Calculated properties

We ran PBEsol on a Fe substitutional on Pd (FePd) in PdAl2 (Fm-3m, No. 225) (1 out of 16) (remark: doubtful) and found that its substitution energy is 1.80 eV.
When a Mg substitutional on Zn (MgZn) (next to 4 Se) in HgZn3Se2Te2 (P3m1, No. 156) (1 out of 12) is calculated with r2SCAN+rVV10, the substitution energy is -1.37 eV.
We ran HSE06 on Ag substituting for Ge in Zr3GeO8 (I-42m) (1 in 4) and found that its substitution energy is 9.01 eV.
We ran AM05 on a Sb substitutional on Si (SbSi) in CaAlSi (I41md, No. 109) (1 out of 10) (remark: doubtful: it includes the strain energy of another functional's geometry) and found that its substitution energy is -0.05 eV.